Computed values

crystal & symmetry & system & method & remark & result \\
\hline
AgCuPt$_2$Mn$_4$ & No. 21 & - & SOGGA11 & not the ground state & magnetization M 2.02 μ_B/atom \\
Cd$_2$GeAs$_4$ & No. 62 & - & r2SCAN+rVV10+SOC & doubtful: the k-points may have missed a band edge, or a crossing of bands & calculated largest E$_g$ near the Fermi energy 0.509 eV; calculated E$_{gap}$ (HOMO-LUMO) 0.509 eV \\
YSc3In2N6 & P3m1 & S substituting for N (site 1 of 6), 1 in 24 & LDA & doubtful: it includes the strain energy of another functional's geometry & substitutional energy 0.86 eV \\
Al$_5$NP$_3$As & No. 44 & - & HSE06 & - & calculated band-gap energy 1.89 eV \\
Au$_6$Si & No. 123 & platinum dopant on a gold site (site 2 of 3), 1 out of 24 & PBEsol & - & density of states within about 0.4 eV of the Fermi energy 0.344 states/eV per atom \\
IrRuYSi$_2$ & No. 119 & palladium dopant on a ruthenium site, dopant: Pd, 20% & optB86b-vdW & - & density of states within about 0.4 eV of the Fermi energy 0.366 states/eV per atom \\
Pt$_8$W$_3$Mo & No. 71 & - & EAM (force field) & - & bulk elastic modulus 215 GPa \\
Zn$_2$Sr & No. 191 & gallium dopant on a zinc site, 1 out of 24 & r2SCAN & - & density of states within about 0.4 eV of the Fermi energy 0.657 states/eV per atom \\